Calculations on Ti-site Os in rutile TiO<sub>2</sub> (#136) (M<sub>tot</sub> = 2 μ_B at q = +2, M<sub>tot</sub> = 3 μ_B at q = +1) with DD-r2SCAN + one-dimensional multiphonon theory with HSE06 coupling (remark: depends on the cell's size; the host also self-traps holes; from an extrapolated curve; depends on where the coupling is taken; such values missed their lab check badly, and real capture can be far faster) yield a hole capture cross section by direct multiphonon emission at 300 K for the defect in charge state +1 of 5.4e-18 cm².
With optB88-vdW//rev-vdW-DF2, we obtain for the splitting of surface-bound SiH<sub>2</sub>I<sub>2</sub> into adsorbed SiH<sub>2</sub>I and one iodine adatom on the silicon-terminated (10-12) face of NbSi<sub>2</sub> precovered with 16.3 fluorine atoms per square nanometer (slab cell with a surface area of 1.53 nm²) (remark: the same calculation in rev-vdW-DF2 missed its lab check on clean surfaces' barriers; the surface itself rearranges; the layer rearranges into a higher form than its reference, and a lower one may exist; an adsorbed state may be short-lived; the layer has a lower arrangement that the search missed; may include a further rebuilding of the surface; only an estimate, as no saddle converged) an E<sub>a</sub>,rev (from separately adsorbed products) of 1.54 eV.